Computed values

Crystal	Space group	System	Functional	Remark	Result
Rb2BaSn2Te4	C2/m, No. 12	using the Cs2BaSn2Te4 cell parameters	DFT (PBEsol)	without LO-TO splitting	highest zone-center phonon 156 cm⁻¹
ordered Sr0.5Ca0.5IrFeSi2	C222, No. 21	using the SrCaIr2Fe2Ge4 cell parameters	r2SCAN+rVV10	-	theoretical band gap 0.00 eV
V4MoAl	P4/mmm	-	PBEsol+DMFT	-	largest lasting moment of a d shell in the paramagnet 0.273 μB; largest instantaneous moment of a d shell 1.951 μB; mass enhancement of the quasiparticles 1.267
RbIr2As2	I4/mmm, No. 139	-	PET-MAD-S 1.6 (machine-learned potential)	-	formation energy -0.55 eV per atom
Ga2AlIn4P7	Imm2, No. 44	-	PET-OMat-S (machine-learned potential)	-	shear modulus (Hill average) 37.51 GPa; Young's modulus (Hill average) 94.56 GPa; highest zone-centre vibration of the computed cell 417.8 cm⁻¹; energy of mixing from Ga2Al5P7 and Ga2In5P7 in the Imm2 structure -2.565 meV/atom; Poisson's ratio (Hill average) 0.260; Vickers hardness (empirical estimate) 5.665 GPa
Ba2MgSe2I2	I4/mmm, No. 139	-	hybrid DFT (HSE06)	-	theoretical band gap 2.62 eV
Ti3NbC2	R-3m, No. 166	-	MACE-MPA-0 (machine-learned potential)	-	formation energy -0.63 eV per atom
Ca2MgAl6C6	P-31m, No. 162	-	PET-MAD-S 1.6 (machine-learned potential)	-	volume 12.6 Å³ per atom